Simulation summary

Cu5Ni (space group C2/m) was studied in DFT (LDA), where its density of states N(E) averaged over approximately E_F ± 0.4 eV equals 0.452 states/eV per atom. Within vdW-DF-cx, Ni5Au (space group Cmmm) is found to have a density of states N(E) averaged over approximately E_F ± 0.4 eV of 1.544 states/eV per atom, a degree of spin polarisation around E_F of -58.33 % and a largest atomic spin magnetic moment of 0.558 μB.